crystal, space group, case, functional, remark, result
rhombohedral GaAl6P4As3, "R3m, rhombohedral", -, PET-OMat-S (machine-learned potential), -, elastic constant C44 38.06 GPa; Poisson's ratio (Hill average) 0.254; Vickers hardness (empirical estimate) 6.570 GPa; longitudinal speed of sound in a polycrystal 6.489 km/s; transverse speed of sound in a polycrystal 3.728 km/s; elastic Debye temperature 440.1 K
orthorhombic HfV2C2, "Immm, orthorhombic", -, r²SCAN, -, density 8.400 g/cm³; mean distance to the nearest neighbour 2.062 Å; lattice constant a 3.092 Å; lattice constant b 3.993 Å; lattice constant c 9.747 Å; mean distance from the Hf site to its 4 nearest neighbours 2.261 Å
Cr3N2, R-3m, "-2.4% uniaxial strain along [1-100], other dimensions held", r²SCAN, -, lowest optical phonon at the zone centre (negative if imaginary) 168.3 cm⁻¹
orthorhombic NaIn2I3, "Immm, orthorhombic", ε_biax = -4.5% in the (010) plane, HSE, -, calculated smallest direct gap 2.229 eV
MgInGa4Se8, F-43m, -, HSE, -, density of states within about 0.4 eV of the Fermi level 0.174 states/eV per atom; shear modulus (Hill average) 15.24 GPa; Young's modulus (Hill average) 42.24 GPa; elastic constant C11 67.44 GPa; elastic constant C12 58.84 GPa; elastic constant C44 32.95 GPa
In5N2PSb2, Imm2, -, MACE-MPA-0 (machine-learned potential), -, bulk modulus 57 GPa
trigonal Nb3TiC2Ge2, "P3m1, trigonal", -, r2SCAN+SOC, -, formation energy -0.7 eV/atom
Sb4Se4TeS, P2/m, -, rev-vdW-DF2, -, lowest optical phonon at the zone centre (negative if imaginary) 23.59 cm⁻¹
tetragonal Ba2CaAl, "P4mm, tetragonal", -, HSE, without LO-TO splitting, highest zone-center phonon frequency 189 cm-1
W2STe3, P-3m1, -, LDA, doubtful: it includes the strain energy of another functional's geometry, formation energy -0.3 eV/atom
tetragonal K2CdSnS4, "I-4, tetragonal", -, optB88-vdW, -, mean electron effective mass 0.34 m_e
orthorhombic CaHfO3, "Imma, orthorhombic", -, HSE06+BSE, -, refractive index at 589 nm with excitons 2.115
monoclinic ordered GeS0.5Se1.5, "C2/m, monoclinic", -, BEEF-vdW, doubtful: it includes the strain energy of another functional's geometry, formation energy -0.1 eV/atom
hexagonal SrRh3Ga2, "P6/mmm, hexagonal", -, GGA-PBEsol, -, lowest optical phonon at the zone centre (negative if imaginary) 56.50 cm⁻¹
tetragonal Zr2TaRh, "P4/mmm, tetragonal", -, HSE, -, bulk modulus 161 GPa
tetragonal Nb3Co4Cu, "I4/mmm, tetragonal", constrained to the Nb3Ru4Cu lattice, r²SCAN, -, mean distance to the nearest neighbour 2.633 Å; mean distance from the Co site to its 14 nearest neighbours 2.872 Å